When a neutral Au-on-Pd antisite in Pd2AuZn3 (P4/mmm) (24-atom cell, from the pure elements) is calculated with r2SCAN-L (remark: doubtful: it includes the strain energy of another functional's geometry), the defect formation energy is 0.83 eV.
When CrIr5 (Cmmm) is calculated with HISS, the density of states within about 0.4 eV of the Fermi level is 0.516 states/eV per atom, the spin polarisation near the Fermi level is 30.64 % and the largest spin moment on one atom is 3.085 μB.
When a sheet of ZrTeS4 (P2/m) (2 layers) is calculated with rVV10 (remark: doubtful), the mean electron mass is 0.39 m_e.
When Ga substituting for Zn (site 2 of 3) in ScZn3AlO6 (R3m) (1 in 12) is calculated with DFT-PBEsol, the calculated widest gap near the Fermi level is 1.888 eV and the calculated gap between filled and empty levels is 0.000 eV.
We ran DFT-r2SCAN on Zn3Sn2SiO9 (C2) and found that its energy of mixing from ZnSiO3 and ZnSnO3 in the Amm2 structure is -5.945 meV/atom.
We ran MACE-MPA-0 (machine-learned potential) on Ir8Ni3 (C2/m) and found that its volume is 13.6 Å³/atom.
When the (10-10) surface of La2PtSe (R-3m) (12.0 Å film) is calculated with HSE03, the calculated band gap is 0.00 eV.
We ran SCAN+rVV10 on C5Hf2Nb2V (R3m) and found that its density of states within about 0.4 eV of the Fermi level is 0.324 states/eV per atom.